[SCAN] HfIrNiSi₂ [Cccm, no. 66], cell parameters taken from HfCoNiSi₂: computed electronic band gap = 0.00 eV
[SOGGA] Sr2Pt3CuSn4 [P-4m2]: computed electronic band gap = 0.00 eV
[DD-r²SCANH] C₁₈H₁₀Cl₂N₂ [P2₁/c, no. 14]: computed electronic band gap = 3.96 eV
[HSE06@PBE] bismuth(III) oxybromide (BiOBr), two-dimensional structure: computed electronic band gap = 3.35 eV
[hybrid DFT (HSE06)] PbCdSTe [R3m, no. 160], (0001) plane strained biaxially by +1.5%: computed electronic band gap = 0.71 eV
[r²SCAN-L] Nb₄VC₄ [I4/m, no. 87]: computed electronic band gap = 0.00 eV
[M06] CsAuZnSe₂ [Cmme, no. 67]: computed electronic band gap = 3.36 eV
[hybrid DFT (HSE06)] BeMn3Te4 [P-4m2], +0.75% uniaxial strain along [110]: computed electronic band gap = 2.46 eV
[DFT (PBEsol)] ordered CdS₀.₂₅Se₀.₇₅ [Pmm2, no. 25]: computed electronic band gap = 0.56 eV
[HISS] YPdAu4 [Cmcm]: computed electronic band gap = 0.00 eV
[CAM-B3LYP] stannite-type Cu₂HgSnSe₄: computed electronic band gap = 2.59 eV [lab value: band gap = 0.17 eV (tetragonal)]
[GW (G0W0@r²SCAN)] C₅H₈Te₃ [C2/c, no. 15], pressure: 2 GPa: computed electronic band gap = 1.74 eV
[DFT (PBEsol)] PuCl3, sheet (remark: doubtful): computed electronic band gap = 0.00 eV
[HSE12s] K₃Tl₃H₄F₂ [C2, no. 5], cell parameters taken from Cs₃K₃H₄F₂: computed electronic band gap = 1.01 eV
[hybrid DFT (HSE06)] D022 niobium trialuminide, (110) plane strained biaxially by -1%: computed electronic band gap = 0.00 eV [lab value: unstrained NbAl3 (phase not stated): band gap = 0 eV (metallic, no gap)]
[r²SCAN0] GeSi₂ [P3̄m1, no. 164], (0001) plane strained biaxially by -1.2%: computed electronic band gap = 1.51 eV
[B1WC] C₆FI₂N₃O₆ [C2, no. 5], ε_[001] = +2%, uniaxial: computed electronic band gap = 3.20 eV
[DFT (PBEsol)] ordered W₀.₂₅Mo₀.₇₅N [C2/m, no. 12], ε_[001] = -2%, uniaxial: computed electronic band gap = 0.00 eV
[r²SCAN50] thortveitite-type scandium digermanate, pressure: 6 GPa: computed electronic band gap = 10.03 eV
[revPBE0] C₈H₈N₂O₂ [C2/c, no. 15], pressure: 3 GPa: computed electronic band gap = 4.12 eV
[HSEsol] AlGaNAs [Pmm2], Pmm2 order with 22% unlike pairs: computed electronic band gap = 0.00 eV
[DFT (r2SCAN)] Ca₄ZnSn₂ [R3̄m, no. 166]: computed electronic band gap = 0.00 eV
[BLYP] RhIn₂ [I4/mcm, no. 140]: computed electronic band gap = 0.00 eV
[DFT (PBEsol)] VWHf₂C₄ [R3̄m, no. 166]: computed electronic band gap = 0.00 eV